Relaxed structures from a DFT study of interstitial O near the interface of amorphous Al2O3 on amorphous In3GaZn2O8

They can include metastable forms and reference structures, such as a clean host or a free molecule. Learned potentials proposed many of the starting structures, and made any amorphous part.

A periodic cell (Al104Ga20In60O317Zn40, charge -1, net moment 1 μB), relaxed in HSE06:
541
Lattice="11 11 0 -11 11 0 0 0 26.1985" pbc="T T T"
O 7.53 9.441 0.228
O 0.337 10.047 0.23
O 0.322 21.05 0.184
O -3.46 9.46 0.251
In -2.787 3.53 0.355
In -2.758 14.522 0.409
In 2.578 3.722 0.646
O -5.508 7.189 0.578
O 5.499 7.154 0.626
In 2.562 14.708 0.669
Zn -4.069 11.232 0.773
Zn 6.979 11.224 0.788
Zn -7.401 11.325 0.758
Zn 3.6 11.266 0.785
O -1.759 5.179 0.921
O -1.748 16.163 1.026
Ga 5.696 16.299 1.009
In 3.435 7.41 1.145
In -1.614 9.086 1.092
O -5.002 14.192 1.13
O 5.964 14.175 1.101
Ga -5.279 16.269 1.095
In 3.444 18.474 1.112
O 1.294 18.704 1.137
In -1.628 20.063 1.07
O 1.289 7.685 1.157
O 3.844 5.186 1.448
In 0.102 5.96 1.433
O 3.833 16.216 1.403
In 0.11 16.986 1.436
O -1.847 2.232 1.639
Zn 0.032 2.367 1.579
O -1.828 13.251 1.718
Zn 0.05 13.338 1.662
O 3.252 9.613 1.792
O -7.748 9.668 1.755
Zn -9.691 9.722 1.946
O -7.719 13.006 1.895
O 3.261 12.98 1.911
Zn 1.307 9.671 2.008
O 1.027 3.929 2.24
O 1.033 14.934 2.289
O -1.507 7.456 2.38
O -5.127 11.121 2.397
O 5.868 11.111 2.375
O -1.538 18.479 2.406
O 8.833 10.492 2.535
O -10.163 11.757 2.542
Zn -2.58 5.749 2.606
O -2.12 10.467 2.613
O 0.854 11.719 2.64
O -4.509 5.684 2.696
In -5.628 13.098 2.748
In 5.332 13.088 2.727
Zn -2.52 16.718 2.732
O -4.439 16.684 2.752
O 3.857 7.162 3.223
O -7.089 7.258 3.17
Zn 4.095 16.142 3.406
Zn -2.198 2.708 3.455
Zn 4.005 5.1 3.511
Ga 10.293 11.073 3.482
Ga -8.665 12.514 3.46
Ga 2.344 12.503 3.509
O 0.573 6.401 3.624
In -6.776 9.46 3.606
Ga -0.68 10.995 3.618
Zn -2.136 13.684 3.558
O 0.558 17.49 3.626
O 0.22 20.433 3.635
O 0.25 9.351 3.725
In 4.178 9.361 3.658
O -1.664 4.505 3.867
O 7.119 12.934 3.931
O -3.843 12.944 3.987
O -1.565 15.477 4.045
Ga -0.786 7.642 4.113
In 7.205 10.667 4.111
O -6.199 14.499 4.076
O 4.684 14.457 4.117
Ga -0.821 18.729 4.124
O 6.089 8.899 4.187
O -4.886 8.957 4.171
In -3.757 10.717 4.161
In 0.608 4.3 4.282
O 3.555 11.33 4.297
O -7.466 11.359 4.295
In 0.633 15.415 4.326
Zn 2.307 18.091 4.316
Zn 2.284 7.022 4.432
In -4.633 6.929 4.521
O -1.042 1.485 4.561
In 6.396 6.873 4.597
O -0.956 12.468 4.631
O 1.659 2.488 4.832
O 2.659 16.251 4.832
O -2.503 7.14 4.948
O 1.753 13.557 4.907
O 2.586 5.187 5.01
O -2.486 18.144 5.006
O -8.12 8.72 5.23
O 2.951 8.653 5.295
Zn 1.124 20.505 5.405
Zn 1.165 9.343 5.531
O 8.785 10.153 5.534
O -4.288 5.003 5.595
O -2.148 10.165 5.573
In -4.778 13.941 5.614
In 6.232 13.879 5.573
O -4.166 16.024 5.716
In -2.204 4.979 5.895
O -0.141 7.886 5.942
O -0.207 19.114 5.904
O -4.691 11.51 5.998
O 6.368 11.492 6.003
Zn 4.333 11.508 6.061
Zn -6.705 11.665 6.07
In -2.054 15.975 6.074
O -0.176 4.53 6.164
O -5.855 7.012 6.241
In 3.056 14.888 6.253
O 0.111 15.876 6.307
O 5.222 6.991 6.377
In 9.018 12.071 6.37
Zn 1.214 1.602 6.497
In -1.854 12.066 6.485
Zn 1.137 12.561 6.555
O 4.475 13.401 6.598
O -6.587 13.566 6.613
O -2.958 2.973 6.686
O -2.917 13.96 6.739
In 2.753 4.319 6.835
In -2.108 8.385 6.809
In -2.175 19.424 6.843
O 1.052 10.643 6.892
O -10.015 10.712 6.869
Zn 0.185 6.287 7.094
In -7.126 8.321 7.11
Zn 0.343 17.608 7.074
Zn -5.194 5.522 7.271
In 3.982 8.314 7.268
O -0.455 2.277 7.37
Zn -5.103 16.495 7.392
O -1.803 6.361 7.544
O -0.425 13.065 7.523
O -6.72 10.351 7.601
O -1.681 17.439 7.641
O 4.328 10.359 7.657
O 2.117 13.796 7.777
O 2.119 2.629 7.887
O 2.003 7.992 7.95
O -3.812 8.753 7.936
O 1.758 18.814 7.862
In -4.558 10.76 7.981
O 4.13 15.744 8.048
O 7.271 8.867 8.146
In 6.451 10.822 8.055
O 1.353 5.288 8.227
Ga 0.918 20.517 8.243
O 4.249 4.741 8.262
Ga 1.008 9.521 8.349
O 8.431 11.657 8.331
O -2.609 11.519 8.377
In -6.901 13.492 8.714
In 4.033 13.571 8.71
O -0.775 9.126 8.845
In 7.808 13.845 8.813
O -0.817 20.202 8.838
O -4.211 4.882 8.869
O -4.974 12.701 8.909
O 6.004 12.803 8.864
In -3.162 13.774 8.852
O -4.133 15.803 8.973
In 0.463 3.397 9.077
In 0.383 14.07 9.103
Zn -2.409 5.651 9.23
O -6.618 8.037 9.186
Zn -2.362 16.639 9.277
Zn 2.04 6.71 9.442
O 4.606 8.151 9.405
O -1.567 3.92 9.704
O -1.534 14.889 9.706
In -4.425 8.152 9.83
O -9.15 9.704 9.823
Zn 2.253 18.546 9.809
O 1.763 9.906 9.948
In -7.018 10.081 9.88
In 3.884 10.118 9.919
O -0.031 1.394 9.962
In 4.806 16.26 10.012
In 6.626 8.332 10.123
In -1.664 11.058 10.144
In 9.374 11.153 10.114
O -7.584 12.057 10.056
O 3.349 12.161 10.068
In 4.957 5.149 10.203
O -4.905 10.166 10.167
O 6.046 10.42 10.241
O -2.493 7.234 10.408
Ga -0.806 8.054 10.401
O -0.186 12.445 10.429
O 1.835 14.792 10.394
Ga -0.849 19.103 10.373
O 1.873 3.726 10.54
Zn -9.428 11.6 10.526
O -2.486 18.23 10.46
O 0.52 17.95 10.644
O 0.485 6.839 10.726
Zn 1.517 11.628 10.722
O 4.669 14.329 10.688
O 8.043 12.705 10.838
O -6.299 14.199 10.776
Zn 6.008 12.52 10.861
Zn -4.983 12.585 10.938
O -2.989 12.652 10.864
O 3.214 6.258 10.982
O 3.197 17.36 11.033
O -5 6.552 11.112
O 6.052 6.48 11.289
O -1.151 20.586 11.524
O -1.148 9.527 11.555
Ga -7.936 13.764 11.629
Ga 3.065 13.84 11.558
In -1.679 13.904 11.836
In 1.427 16.341 11.847
In -1.815 3.049 11.871
In 1.473 5.303 11.951
O -7.259 9.519 12.028
In 4.412 7.56 12.145
O 3.705 9.62 12.065
Zn -3.157 6.471 12.155
Zn -3.103 17.33 12.174
In -6.522 7.475 12.303
O -8.917 12.313 12.287
O 2.145 12.431 12.367
O -0.121 15.007 12.45
O -0.177 4.021 12.476
O 6.232 8.672 12.537
O -2.961 15.481 12.639
O -3.046 4.61 12.652
O -5.622 12.195 12.721
O 5.36 12.32 12.68
O -4.782 8.521 12.777
Zn -5.48 10.311 12.844
Zn 5.468 10.426 12.789
O 2.952 15.186 12.829
O 2.953 4.085 12.916
O -0.973 1.431 13.271
Ga -1.079 8.988 13.331
Ga -1.094 20.011 13.296
O -0.929 12.422 13.355
O -2.299 7.601 13.538
O -2.336 18.625 13.484
Ga 0.844 1.454 13.59
In -8.55 9.457 13.646
In 2.441 9.441 13.669
Ga 0.889 12.484 13.652
O 0.604 19.406 13.74
O 0.614 8.381 13.78
O 3.46 7.54 13.959
O 0.883 16.697 14.01
O 3.393 18.526 14.017
O 0.898 5.659 14.067
Al -0.055 4.217 14.203
Ga -5.059 13.015 14.236
Ga 5.903 13.111 14.204
Al -0.03 15.235 14.172
Al -3.47 4.256 14.324
O -5.263 14.86 14.259
O 5.691 14.948 14.302
Al -3.428 15.177 14.309
Zn 3.932 4.492 14.397
Zn 3.849 15.533 14.385
In 7.064 8.514 14.504
O -3.262 13.386 14.526
O 7.718 13.453 14.457
In -3.868 8.507 14.634
O -9.653 10.967 14.563
O 1.358 10.967 14.584
O 6.311 10.442 14.66
O -4.63 10.455 14.72
O 0.933 2.875 14.754
O 9.427 9.975 14.814
O 0.962 13.923 14.786
O -1.573 9.94 14.861
Al 0.735 7.09 14.984
Al 0.742 18.111 14.95
O -1.551 4.498 15.117
O -1.526 15.484 15.095
In -1.814 12.078 15.248
In 9.155 12.11 15.189
O -3.709 5.725 15.408
O -3.7 16.683 15.362
O -7.948 9.387 15.723
O 3.063 9.37 15.726
Al 3.654 7.629 15.818
O 4.069 5.772 15.909
O -0.789 7.263 15.911
Al -7.375 7.643 15.864
O 5.631 7.681 15.909
O 5.257 12.594 15.917
O 4.04 16.786 15.935
O -0.806 18.271 15.852
Al -2.032 5.994 16.015
O -5.387 7.687 15.973
O -5.731 12.572 15.961
Al -2.027 16.979 15.975
O 1.945 6.885 16.212
O 1.907 17.891 16.226
O 3.02 3.529 16.306
Al -1.234 8.973 16.34
Al -9.187 10.534 16.261
Al 1.837 10.53 16.279
Al -4.83 11.069 16.333
Al 6.144 11.074 16.27
O 3.013 14.547 16.319
Al -1.251 19.983 16.281
Al -5.241 5.865 16.421
Al 5.787 5.857 16.391
Al 1.232 2.649 16.515
Al 1.243 13.663 16.547
O 8.065 8.496 16.579
O -0.618 2.073 16.688
Al 2.39 5.195 16.694
O -2.919 8.461 16.654
O -0.59 13.072 16.723
Al 2.373 16.212 16.722
O -3.145 11.397 16.824
O 7.82 11.432 16.761
O 0.294 9.736 16.947
O -8.945 12.145 16.886
O 2.072 12.151 16.889
O 0.276 20.73 16.932
O 0.651 4.328 17.036
Al -6.45 13.873 16.971
Al 4.545 13.88 16.96
O 0.65 15.341 17.068
O -5.259 15.191 17.235
O 5.73 15.196 17.246
Al -1.227 3.601 17.374
O -5.504 9.854 17.42
O 5.494 9.859 17.375
Al -1.21 14.607 17.386
Al -4.473 8.281 17.514
Al 6.541 8.295 17.46
O -2.108 5.188 17.591
O -2.105 16.187 17.56
O -2.947 13.905 17.83
O 8.037 13.911 17.82
O -7.166 7.768 17.879
O 3.864 7.755 17.858
O -4.376 17.431 17.949
O -4.393 6.42 17.99
Al -3.744 4.475 18.132
Al -3.729 15.47 18.117
O -8.421 10.274 18.227
O 2.593 10.269 18.216
Al 4.087 9.409 18.326
Al 7.909 12.25 18.321
O 2.538 5.321 18.448
Al -6.927 9.42 18.353
Al -3.078 12.254 18.359
O -6.798 13.048 18.467
O 4.21 13.042 18.452
O 2.534 16.331 18.474
Al 0.836 9.642 18.68
Al -8.461 12.149 18.714
Al 2.545 12.149 18.713
Al 0.818 20.642 18.671
O 1.423 2.591 18.796
O 1.432 13.597 18.801
Al 2.701 6.982 18.936
Al 2.688 17.99 18.969
Al 1.09 4.393 19.07
Al 1.083 15.399 19.087
O -0.801 3.517 19.172
O 1.32 8.02 19.158
O 6.802 8.572 19.223
O -4.534 11.642 19.169
O 6.467 11.635 19.152
O -0.795 14.522 19.188
O 1.309 19.029 19.176
O -4.201 8.563 19.266
O -0.852 9.122 19.276
O 9.315 11.911 19.349
O -0.864 20.121 19.275
O 0.03 5.783 19.444
O -1.671 11.914 19.379
Al -0.123 1.875 19.526
Al -0.113 12.877 19.532
O 0.023 16.789 19.457
O -10.235 11.228 19.561
O 0.787 11.231 19.559
Al -3.808 6.834 19.712
Al -3.81 17.844 19.68
O -3.526 4.773 19.884
Al -1.581 5.071 19.927
Al -0.349 7.465 19.908
O -3.519 15.777 19.868
Al -1.583 16.073 19.948
Al -0.36 18.471 19.915
O -2.092 6.839 20.028
Al -5.932 12.579 19.977
Al 5.072 12.576 19.962
O -2.1 17.842 20.033
O -6.492 9.398 20.145
O 4.509 9.395 20.125
Al -4.644 10.03 20.293
Al 6.357 10.025 20.267
Al -1.531 10.381 20.266
Al 9.461 10.388 20.253
O -7.665 11.917 20.404
O 3.339 11.92 20.397
O 3.407 6.811 20.543
O 3.407 17.815 20.568
O 1.815 4.337 20.894
O -5.094 6.426 20.89
O 5.908 6.429 20.862
O 1.806 15.344 20.916
O 7.948 10.233 21.049
O -5.097 13.874 20.97
O 5.887 13.868 20.971
O -3.045 10.242 21.061
O 0.42 1.93 21.266
Al -6.198 7.805 21.312
Al 4.793 7.8 21.291
O 0.432 12.924 21.273
Al -4.881 15.677 21.32
Al 6.109 15.667 21.328
O -5.445 11.41 21.383
O 5.55 11.4 21.366
O 2.067 9.848 21.547
O -8.951 9.854 21.545
Al -7.236 10.517 21.477
Al 3.778 10.523 21.462
Al -10.077 11.217 21.469
Al 0.94 11.212 21.465
O -1.191 4.665 21.613
Al 2.915 5.525 21.634
O 0.127 7.462 21.622
O -1.181 15.66 21.626
O 0.12 18.459 21.629
O -0.602 10.428 21.739
O 10.378 10.434 21.737
Al 2.913 16.527 21.656
O 6.129 8.825 21.946
O -4.86 8.834 21.966
Al 1.342 3.127 22.083
Al 1.342 14.122 22.098
O 4.335 4.604 22.198
O 4.325 15.594 22.219
Al -4.501 12.72 22.305
Al 6.478 12.703 22.303
Al 1.676 8.174 22.393
Al 1.669 19.184 22.389
Al 0.073 5.781 22.511
Al 0.077 16.78 22.519
O -7.413 8.307 22.59
O 3.59 8.264 22.595
Al -3.47 9.612 22.649
Al 7.515 9.599 22.633
O -2.844 13.325 22.701
O 8.136 13.309 22.678
O -3.85 4.873 22.834
O 1.849 6.317 22.794
O -3.846 15.879 22.834
O 1.848 17.33 22.809
Al -2.204 4.129 22.965
O 2.725 13.424 23.016
O -8.269 13.452 23.009
Al -2.19 15.147 22.994
O 0.592 4.068 23.324
O 3.958 10.928 23.273
O -7.047 10.952 23.277
O 0.604 15.063 23.349
Al -0.575 10.008 23.432
O -10.005 11.448 23.419
O 0.993 11.428 23.433
Al -0.608 20.989 23.42
O -2.054 8.922 23.457
O 6.982 11.086 23.545
Al -6.88 14.428 23.509
Al 4.107 14.408 23.517
O -2.077 19.899 23.45
O -3.998 11.109 23.554
O -1.239 5.91 23.741
O -5.437 13.412 23.679
O 5.548 13.395 23.682
O -1.251 16.896 23.741
O 0.721 8.82 23.866
Al -8.376 11.891 23.871
Al 2.627 11.858 23.88
O 0.703 19.827 23.853
O 4.948 6.416 24.099
O -6.038 6.469 24.054
Al -4.495 5.791 24.225
Al -6.907 7.929 24.219
Al 4.079 7.879 24.229
Al 8.533 12.532 24.242
Al -4.501 16.756 24.248
Al -5.617 10.829 24.325
Al 5.377 10.777 24.331
Al -2.455 12.537 24.262
Al -1.804 7.401 24.406
Al -1.823 18.384 24.407
O 9.797 11.319 24.54
O -1.684 3.361 24.579
O -1.185 11.327 24.569
O -1.665 14.363 24.614
O -3.502 7.15 24.82
O -5.665 9.129 24.807
O 5.324 9.079 24.811
O -3.51 18.114 24.846
Al 0.051 3.827 24.96
Al 0.069 14.803 24.987
Al 0.508 0.579 25.327
O -7.01 14.392 25.291
O 3.971 14.367 25.299
O 2.766 8.017 25.375
Al 0.52 11.571 25.371
O 2.766 19.054 25.351
O -8.675 11.6 25.539
O -4.439 4.666 25.583
Al 0.972 8.395 25.637
O 2.337 11.568 25.551
O -3.553 12.795 25.641
O 7.424 12.784 25.615
Al 5.633 13.53 25.579
Al -5.326 13.601 25.579
O -4.431 15.614 25.591
Al 0.965 19.405 25.616
O 0.419 2.295 25.824
O -0.791 7.797 25.777
Al -4.509 8.232 25.811
Al 6.475 8.195 25.833
O 5.151 11.729 25.812
O -5.833 11.776 25.811
O -0.792 18.773 25.77
O 0.447 13.287 25.883
O 1.013 4.906 25.968
O 1.008 15.903 25.991
